Task: estimate the PBEsol+DMFT at 600 K with a fixed double counting result for monoclinic Ca2CoPd2Si (C2/m, No. 12) (double counting: fixed, bands: pbesol, kelvin: 600).
Answer: magnetic ions' share of the states at the poorer edge of the gap by DMFT, taken as 0 if there is no gap or a wide band sets it 0.00 %

Task: estimate the r2SCAN+DMFT at 600 K with U = 5.3 eV, J = 0.68 eV and a fixed double counting result for Mg2ScTi3S8 (R-3m) (u: 5.3, j: 0.68, double counting: fixed, bands: r2scan, kelvin: 600).
Answer: magnetic ions' share of the states at the poorer edge of the gap by DMFT, taken as 0 if there is no gap or a wide band sets it 0.00 %